First-principles data

The carbon–carbon complex (C_Al–C_Al) in alpha-aluminum oxide in No. 167 (charge +2, atom: C with 3 O at 1.27 to 1.32 Å, part of the defect) was studied in r2SCAN meta-GGA, where its Bader charge of C (ground state) equals 2.30 e.

A C atom (in C8H19N2OW; bonded to 3 H and C; one of 6 alike) of the adsorbed product of the step O-W(NtBu)2(NMe2)* + H2O → O-W(NtBu)2(OH)* + HNMe2 (earlier: W(NtBu)2(NMe2)2 binds at O-H and loses NMe2 as HNMe2) on α-cristobalite SiO2(101) with 4.9 Q³ silanols/nm² (areal coverage of 0.61 per square nanometer) was studied in r²SCAN on r²SCAN+rVV10 geometries (remark: the product may have lower forms), where its Bader charge of C (ground state) equals 0.07 e, its Bader charge of C (with the core hole, counting its charge) equals -1.08 e, its adsorbate's gain of Bader electrons with the core hole (which overstates the charge transfer) equals 0.09 and its range of the initial-state C 1s shifts over the like atoms (highest less lowest) equals 0.16 eV.

Within r²SCAN on r²SCAN+rVV10 geometries, a C atom (bonded to O and W, and to 3 Ru of the surface; one of 3 alike) of intact adsorbed W(CO)6 on Ru(0001), with a quarter layer of O in hcp hollows (2×2) (coverage 0.99 per nm²) (remark: at best metastable, as a reacted form is lower) is found to have a Bader charge of C (ground state) of 0.37 e, a Bader charge of C (with the core hole, counting its charge) of -0.30 e and an adsorbate's gain of Bader electrons with the core hole (which overstates the charge transfer) of 1.08.

A C atom (bonded to 3 H and N; one of 2 alike) of intact adsorbed 1,3-dimethylimidazol-2-ylidene on hydroxylated monoclinic HfO2(-111) surface (2.3 terminal OH/nm², 2.3 bridging OH/nm²) (areal coverage of 0.76 per square nanometer) was studied in r²SCAN on r²SCAN+rVV10 geometries, where its Bader charge of C (ground state) equals 0.32 e, its Bader charge of C (with the core hole, counting its charge) equals -0.75 e, its adsorbate's gain of Bader electrons with the core hole (which overstates the charge transfer) equals 0.11 and its range of the initial-state C 1s shifts over the like atoms (highest less lowest) equals 0.05 eV.

A C atom (bonded to O and 2 C, and to Si of the surface) of intact adsorbed hexafluoroacetylacetone (enol) on clean (010) face of orthorhombic NiSi (Pnma, shortest axis b) (areal coverage of 0.89 per square nanometer) was studied in r²SCAN on r²SCAN+rVV10 geometries (remark: the thin slab distorts; the surface is metastable, as it has a lower form), where its Bader charge of C (ground state) equals -0.03 e, its Bader charge of C (with the core hole, counting its charge) equals -0.70 e and its adsorbate's gain of Bader electrons with the core hole (which overstates the charge transfer) equals 0.64.

Within r²SCAN on r²SCAN+rVV10 geometries, a C atom (bonded to H, C and S, and to Si of the surface; one of 2 alike) of intact adsorbed thiophene on bare Si(100), with buckled dimers (p(2×2)) (coverage 0.85 per nm²) is found to have a Bader charge of C (ground state) of -0.66 e, a Bader charge of C (with the core hole, counting its charge) of -1.26 e and an adsorbate's gain of Bader electrons with the core hole (which overstates the charge transfer) of 0.46.

A C atom (bonded to F, and to 3 Si of the surface) of intact adsorbed CF on clean Si-Co-Si trilayer-terminated CoSi2(111) (areal coverage of 0.91 per square nanometer) was studied in r²SCAN on r²SCAN+rVV10 geometries (remark: at best metastable, as a reacted form is lower; a bond of the surface opens), where its Bader charge of C (ground state) equals -1.10 e, its Bader charge of C (with the core hole, counting its charge) equals -1.20 e and its adsorbate's gain of Bader electrons with the core hole (which overstates the charge transfer) equals 0.82.

Within r²SCAN on r²SCAN+rVV10 geometries, a C atom (in C5HF6O2; bonded to H and 2 C) of reacted hexafluoroacetylacetone (enol) (split into C5HF6O2 (on Ti) and H (on O)) on TiO2(101) (anatase, clean surface) (areal coverage of 0.86 per square nanometer) (remark: other products may be lower) is found to have a Bader charge of C (ground state) of 0.01 e, a Bader charge of C (with the core hole, counting its charge) of -1.23 e and an adsorbate's gain of Bader electrons with the core hole (which overstates the charge transfer) of 0.18.

A C atom (bonded to 3 H and C; 2.5 Å above the adsorbate-free surface's top heavy atom; one of 2 alike) of intact adsorbed AlEt3 on Mo(110) with half a monolayer of O adsorbed at three-fold hollows in a (2×1) pattern (areal coverage of 0.89 per square nanometer) was studied in r²SCAN on r²SCAN+rVV10 geometries (remark: at best metastable, as a reacted form is lower), where its Bader charge of C (ground state) equals 0.01 e, its Bader charge of C (with the core hole, counting its charge) equals -1.10 e and its adsorbate's gain of Bader electrons with the core hole (which overstates the charge transfer) equals 0.41.

A C atom (bonded to 2 H and C, and to Ru of the surface) of intact adsorbed GaEt3 on pristine RuAl(110) (areal coverage of 1.00 per square nanometer) was studied in r²SCAN on r²SCAN+rVV10 geometries (remark: partly dissociated, with a bond stretched by over 18%; at best metastable, as a reacted form is lower), where its Bader charge of C (ground state) equals -0.26 e, its Bader charge of C (with the core hole, counting its charge) equals -1.09 e and its adsorbate's gain of Bader electrons with the core hole (which overstates the charge transfer) equals 0.68.

Within r²SCAN on r²SCAN+rVV10 geometries, a C atom (bonded to 3 C, and to Ti of the surface) of intact adsorbed Pt(MeCp)Me3 on bare, unpassivated (001) surface of the C54 polymorph of TiSi2 (areal coverage of 0.64 per square nanometer) (remark: the thin slab distorts; the surface is metastable, as it has a lower form; partly dissociated, with a bond stretched by over 18%; at best metastable, as a reacted form is lower) is found to have a Bader charge of C (ground state) of -0.15 e, a Bader charge of C (with the core hole, counting its charge) of -1.23 e and an adsorbate's gain of Bader electrons with the core hole (which overstates the charge transfer) of 0.88.

Within r²SCAN on r²SCAN+rVV10 geometries, a C atom (in C12H15Ru; bonded to H, 2 C and Ru; one of 7 alike) of reacted (benzene)(1,3-cyclohexadiene)ruthenium (turned into C12H15Ru (with H from the slab, on Si)) on H:Si0.5Ge0.5(100)-(2×1) with both atoms of every dimer singly H-terminated (areal coverage of 0.82 per square nanometer) (remark: one random arrangement of the alloy; other products may be lower) is found to have a Bader charge of C (ground state) of -0.22 e, a Bader charge of C (with the core hole, counting its charge) of -1.25 e, an adsorbate's gain of Bader electrons with the core hole (which overstates the charge transfer) of 0.26 and a range of the initial-state C 1s shifts over the like atoms (highest less lowest) of 0.60 eV.

A C atom (bonded to 3 H and C; 3.7 Å above the adsorbate-free surface's top heavy atom) of intact adsorbed iPrOH on pristine NiAl(110) (areal coverage of 1.08 per square nanometer) was studied in r²SCAN on r²SCAN+rVV10 geometries (remark: the hole is probably overscreened in this small cell), where its Bader charge of C (with the core hole, counting its charge) equals -1.12 e and its adsorbate's gain of Bader electrons with the core hole (which overstates the charge transfer) equals 0.30.

Within r²SCAN on r²SCAN+rVV10 geometries, a C atom (bonded to 3 H and Si; one of 3 alike) of intact adsorbed SiMe3Cl on hydroxylated monoclinic ZrO2(-111), with 4.5 bridging OH per nm² (coverage 0.75 per nm²) (remark: at best metastable, as a reacted form is lower) is found to have a Bader charge of C (ground state) of -0.76 e, a Bader charge of C (with the core hole, counting its charge) of -1.40 e, an adsorbate's gain of Bader electrons with the core hole (which overstates the charge transfer) of 0.06 and a range of the initial-state C 1s shifts over the like atoms (highest less lowest) of 0.19 eV.

Phosphorus substituting for silicon in 4H-silicon carbide (4H polytype, charge +1, on the Si site with 4 C at 1.88 to 1.89 Å, atom: C with 1 P at 1.82 Å and 3 Si at 1.92 to 1.93 Å, 1.8 Å from the defect) was studied in r2SCAN meta-GGA, where its Bader charge of C (ground state) equals -2.47 e and its change in the Bader charge of C (from the perfect crystal) equals 0.26 e.

A C atom (bonded to H and 2 C; one of 3 alike) of intact adsorbed pyridine on adsorbate-free Cu (111) facet (areal coverage of 1.14 per square nanometer) was studied in r²SCAN on r²SCAN+rVV10 geometries (remark: a charge-transfer final state, so the main line may lie higher), where its Bader charge of C (with the core hole, counting its charge) equals -1.28 e and its adsorbate's gain of Bader electrons with the core hole (which overstates the charge transfer) equals 0.85.

A C atom (bonded to 2 H, N and C; one of 8 alike) of gaseous tetrakis(diethylamido)hafnium (Hf(NEt2)4) (isolated molecule) was studied in r²SCAN on r²SCAN+rVV10 geometries, where its Bader charge of C (ground state) equals 0.43 e, its Bader charge of C (with the core hole, counting its charge) equals -0.71 e and its range of the initial-state C 1s shifts over the like atoms (highest less lowest) equals 0.33 eV.

Within r²SCAN on r²SCAN+rVV10 geometries, a C atom (in C6H18N3Si; bonded to 3 H and N; C-N 1.45 Å; one of 5 alike) of reacted SiH(NMe2)3 (split into C6H18N3Si (on O and Zn) and H (on Ga)) on bare a-InGaZnO4 (areal coverage of 0.86 per square nanometer) (remark: one small patch, and a learned potential made the glass; other products may be lower) is found to have a Bader charge of C (ground state) of 0.40 e, a Bader charge of C (with the core hole, counting its charge) of -0.74 e, an adsorbate's gain of Bader electrons with the core hole (which overstates the charge transfer) of 0.10 and a range of the initial-state C 1s shifts over the like atoms (highest less lowest) of 0.52 eV.

Within r²SCAN on r²SCAN+rVV10 geometries, a C atom (in C14H17Ru; bonded to 3 C, and to Ir of the surface) of reacted Ru(EtCp)2 (split into C14H17Ru (on Ir) and H (on Ir)) on adsorbate-free Ir (111) facet (areal coverage of 0.98 per square nanometer) (remark: other products may be lower) is found to have a Bader charge of C (ground state) of -0.04 e, a Bader charge of C (with the core hole, counting its charge) of -1.12 e and an adsorbate's gain of Bader electrons with the core hole (which overstates the charge transfer) of 0.97.

A C atom (bonded to 3 H and N; one of 2 alike) of gaseous 2-dimethylaminoethanol (Hdmae) (isolated molecular species) was studied in r²SCAN on r²SCAN+rVV10 geometries, where its Bader charge of C (ground state) equals 0.34 e and its Bader charge of C (with the core hole, counting its charge) equals -0.75 e.

Within r²SCAN on r²SCAN+rVV10 geometries, a C atom (in C5H5; bonded to H and 2 C, and to 2 W of the surface) of the adsorbed product of the step RuCp2 → Ru(C5H5)* + C5H5* on adsorbate-free W (110) facet (areal coverage of 0.88 per square nanometer) (remark: the product may have lower forms) is found to have a Bader charge of C (ground state) of -0.31 e, a Bader charge of C (with the core hole, counting its charge) of -1.22 e and an adsorbate's gain of Bader electrons with the core hole (which overstates the charge transfer) of 0.85.

An interstitial carbon atom in wurtzite aluminum nitride in No. 186 (charge +4, atom: C with 3 N at 1.38 Å and 3 Al at 2.20 Å, part of the defect) was studied in r2SCAN meta-GGA, where its Bader charge of C (ground state) equals 1.35 e.

A C atom (in C6H10; bonded to 2 C, and to Si of the surface) of reacted 3-hexyne (inserted into a surface Si-N bond) on amorphous Si3N4 with NH2 and NH surface densities of 4.3 and 4.3 nm⁻², respectively (areal coverage of 0.86 per square nanometer) was studied in r²SCAN on r²SCAN+rVV10 geometries (remark: one small patch, and a learned potential made the glass; the surface is metastable, as it has a lower form; other products may be lower), where its Bader charge of C (ground state) equals -0.59 e, its Bader charge of C (with the core hole, counting its charge) equals -1.51 e and its adsorbate's gain of Bader electrons with the core hole (which overstates the charge transfer) equals 0.42.

(0001) intrinsic stacking fault of type I2 with an C interstitial in hexagonal Re (rhenium) in No. 194 was studied in r2SCAN meta-GGA, where its Bader charge of C (on the lowest site in the fault) equals -1.41 e, its distance from C to its nearest atom (on the lowest site in the fault) equals 2.04 Å, its Bader charge of C (far from the fault) equals -1.42 e, its distance from C to its nearest atom (far from the fault) equals 2.039 Å and its relaxation volume (far from the fault) equals 6.3 Å³.